First-principles data

transition-state theory on ωB97M(2)//PBE0-D3(BJ) predicts that the gas-phase reaction HfCp2Me2 + NH3 → HfCp2Me(NH2) + CH4 (remark: not checked against measurements; the barrier from the reactants' complex may be much higher) has a log10 of the rate per molecule in s⁻¹ under 100 Pa of the co-reactant (200 °C) of -7.1, a log10 of the rate per molecule in s⁻¹ under 100 Pa of the co-reactant (300 °C) of -5.5 and a log10 of the rate per molecule in s⁻¹ under 100 Pa of the co-reactant (400 °C) of -4.4.
harmonic transition-state theory on rev-vdW-DF2 gives MoO2(NH3)Cl2* decomposition to MoO2(NH2)Cl2* + H* over Mo/N-terminated β-Mo2N(001) (remark: this method missed its lab check on barriers; only an estimate, as no saddle converged) a log10 of the forward rate constant in s⁻¹ (200 °C) of -6.9, a log10 of the forward rate constant in s⁻¹ (300 °C) of -3.5, a log10 of the forward rate constant in s⁻¹ (400 °C) of -1.0 and a log10 of the backward rate constant in s⁻¹ (300 °C, per site at unit coverages) of -1.9.
DFT-r2SCAN gives interstitial Na in HfZrO4 in P21 (an ordered alloy) a Bader charge of the Na atom (defect charge +1) of 0.81 e.
DD-PBE0 predicts that a water interstitial (H2O or 2 OH) in amorphous In-Ga-Zn oxide of atomic ratio In:Ga:Zn = 5:1:6 (at a site beside a void where it rests at charge 0 as two hydroxyls, with O bonded to Zn at 1.99 Å, In at 2.30 Å, In at 2.47 Å, and O bonded to Zn at 2.01 Å, Zn at 2.03 Å, In at 2.16 Å) (remark: a learned potential made the glass; not checked against measurements, and a related check on crystals missed; one site in one model) has an energy as two hydroxyls less that as the whole molecule of -0.59 eV.